First-principles data

Formula; Space group; Case; Method; Remark; Result
amorphous Si3N4 with 4.3 NH2 and 4.3 NH per nm², carrying the product of Mo(C6H6)2 → Mo(C6H6)* + C6H6; -; H2 adsorbed, 1.16 nm² supercell; ωB97M-V//r²SCAN+rVV10; "not checked against measurements; includes a rearrangement of the surface; one patch of a glass that a learned potential made; the adsorbed molecule has a nearly broken bond; the precursor's own reaction is doubtful; the slab has a lower form"; molecular adsorption energy, E(surface + molecule) − E(surface) − E(molecule) -0.19 eV
amorphous InGaZnO4 with a low mass density of 4.75 g cm⁻³; -; "Ga atom (bonded to 4 O; 2.94 Å from the defect) at an O vacancy (charge 0; the missing O was bonded to 1 In, 2 Ga and 1 Zn; nearest metals Ga at 1.6 Å, In at 2.1 Å, Ga at 2.2 Å, Zn at 2.5 Å and Ga at 2.9 Å)"; r2SCAN; "not checked against measurements; a learned potential made the glass; with the core hole its sign may differ"; "Ga 1s XPS binding energy shift (initial-state approximation) referenced to the mean of all Ga sites in the defect-free film -0.43 eV; ΔE_B(Ga 1s, initial state) with respect to the same site in the defect-free cell -0.09 eV"
Co adatom on Rh(100); -; -; r²SCAN+rVV10; the program warned about an electronic state; adatom–surface-atom exchange energy 0.335 eV
dissociation of Mo(NH3)(PF3)* into Mo(PF3)* and NH3* on Mo/N-terminated β-Mo2N(001); -; -; harmonic transition-state theory on RPBE//rev-vdW-DF2; -; "log10 k_fwd (s⁻¹) at 200 °C 8.5; log10 k_fwd (s⁻¹) at 300 °C 9.2; log10 k_fwd (s⁻¹) at 400 °C 9.7"
Ti silicate Si-O scission by F⁻(aq) (cluster model Si(OH)3-OTi(OH)3); -; extra explicit waters: 3, etchant: 1 M, mechanism: associative; PBE0-D3(BJ)/SMD//B3LYP-D4; "this method missed its lab check; the metal has fewer neighbors than in many solids, so may react far more easily than its film; the metal may hold too few waters; forms with a further bridge, which can be much lower, were left out"; "activation free energy at 25 °C (largest rise from the reactants or any earlier minimum) 54.2 kJ/mol; lg(k/s⁻¹) per bond from Eyring theory at 25 °C and c(etchant) = 1 mol/L 3.3"
a-InGaO (In:Ga = 1:1); -; "O atom (bonded to 1 In and 2 Ga; 3.20 Å from the defect) at an O vacancy holding two H (charge 0; as two H on metals; the missing O was bonded to 1 In and 2 Ga; nearest metals Ga at 1.9 Å, Ga at 2.0 Å, In at 2.2 Å, In at 3.2 Å and Ga at 3.2 Å)"; LAK on r²SCAN geometries; "such values missed their lab check; a learned potential made the glass"; NQCC C_Q for ¹⁷O 4.09 MHz
clean Si(001)-2x1, one Sn in the nearest non-bonded like site of the top layer; -; reaction GeH4(g) → GeH3* + H* (dissociative adsorption) at the two atoms of one dimer (bare Si and bare Si), 2.36 nm² surface cell; transition-state theory on HSE06-D3(BJ)//r²SCAN+rVV10; r2SCAN+rVV10 missed its lab check on barriers; "lg(k/s⁻¹), adsorbed state → TS, at 800 °C 10.6; lg(k/s⁻¹), adsorbed state → TS, at 1000 °C 10.8"
decomposition of adsorbed cyclo[CH(SiH2)CHCHCHCH] into the adsorbates cyclo[CH(SiH)CHCHCHCH] and H on ScSi(010) terminated by Sc and Si (unit cell with c < a < b); -; -; harmonic transition-state theory on optB88-vdW//rev-vdW-DF2; "the same calculation in rev-vdW-DF2 missed its lab check on barriers; the program warned about an electronic state"; "log10 k_fwd (s⁻¹) at 200 °C 6.2; log10 k_fwd (s⁻¹) at 300 °C 7.5; log10 k_fwd (s⁻¹) at 400 °C 8.3; log10 of the backward rate constant in site⁻¹ s⁻¹ at 300 °C and unit coverages 7.6"
clean Ru(0001); -; "C atom (bonded to 3 H and Si; one of 3 alike) of intact adsorbed SiMe3(OEt), 0.99 nm⁻² coverage"; RPBE ΔSCF on r²SCAN+rVV10 geometries; "its lab check passed, but had no case like this; at best metastable, as a reacted form is lower; the hole is probably overscreened in this small cell; a charge-transfer final state, so the main line may lie higher"; C 1s binding energy (referenced to the Fermi level, calibrated to one measured line) 285.10 eV
B in place of one Ti atom in the top plane of the Si/Ti-terminated C54-TiSi2(131) surface; -; unit cell with a < b < c, B leaves the site during geometry optimization; RPBE on rescaled rev-vdW-DF2 geometries; "the same calculation in rev-vdW-DF2 missed its lab check on pure metals; metastable, as the impurity lies lower away from the site; reference state: metastable, as the impurity lies lower away from the site"; solute segregation energy (zero at the corresponding site 4.6 Å deep, negative where this site is more stable) -2.03 eV
indium phosphide; F-43m; As_P at the In core of the 90° Shockley partial dislocation, Burgers vector 1/6⟨112⟩, line along ⟨110⟩, glide plane (111), core structure: glide set, with the double-period reconstruction, one defect per 16.7 Å of line; r2SCAN; this method missed its lab check in Si; "defect–dislocation binding energy at E_F = E_V + 0.54 eV, positive for attraction 0.18 eV; defect–dislocation binding energy at E_F = E_V + 1.03 eV, positive for attraction 0.17 eV"
single Rh atom on free-standing monolayer 1H-MoSe2 with a V_MoSe3 vacancy complex (one Mo and three neighbouring Se, cut from the upper face); -; transition state for permeation through the layer; r²SCAN+rVV10; -; "z − z_mid, with z_mid the mid-plane of the sheet -0.14 Å; Bader charge of Rh -0.17 e; Hirshfeld spin moment of Rh 0.04 μB; total magnetisation 1 μB; minimum Rh–Se distance 2.28 Å; minimum Rh–Mo distance 2.63 Å"